PBEsol + Landauer transport predicts that the Σ41 (443)[1-10] symmetric tilt grain boundary in CsCl-type RuAl (remark: the same calculation in r2SCAN missed its lab check on pure metals' clean boundaries) has a specific resistance of 1.25 fΩ m², a mean probability of electron backscattering at the interface of 63.4 % and a Landauer conductance divided by cross-sectional area of 0.5069 ×10¹⁵ S/m².

LAK + Landauer transport predicts that two CsCl-type RhAl(110) crystals separated by 7 atomic planes of rock-salt TiN(111) with Ti termination (lowest layer named first, shared in-plane supercell holding 6:10:6 surface cells, peak strain 1.7%, angle between close-packed rows across the lower interface 19°, across the upper 19°) (remark: the same calculation in r2SCAN missed its lab check on sharp joins of pure metals; an idealized interface) has a specific resistance of 8.30 fΩ m², a mean probability of electron backscattering at the interface of 76.4 % and a Landauer conductance divided by cross-sectional area of 0.09216 ×10¹⁵ S/m².

LAK + Landauer transport gives the asymmetric 52.2° grain boundary (3 -4 0)/(2 -11 10) (Σ75) in bcc Mo (remark: the same calculation in r2SCAN missed its lab check) a specific resistance of 0.999 fΩ m², a R̄ (incident from (3 4̄ 0) grain) of 53.5 %, a R̄ (incident from (2 1̄1 10) grain) of 52.8 % and a Landauer conductance divided by cross-sectional area of 0.5323 ×10¹⁵ S/m².

r2SCAN + Landauer transport predicts that the fcc Rh (bottom) / fcc Ir (top) interface on (111) planes (the lowest in energy of 3 small samples, listed from the bottom up, strained by up to 0.6%, close-packed rows parallel, with about 25% of the atoms exchanged at random between the two interfacial planes) (remark: this method missed its lab check on sharp joins of pure metals; the mixing is imposed, and needn't be stable; it has moments that may be an artifact) has a specific resistance of 0.0720 fΩ m², a mean probability of electron backscattering into the lower Rh for incidence from that side of 18.8 %, an average probability that an electron coming from the upper Ir is reflected of 6.88 % and a Landauer conductance divided by cross-sectional area of 1.782 ×10¹⁵ S/m².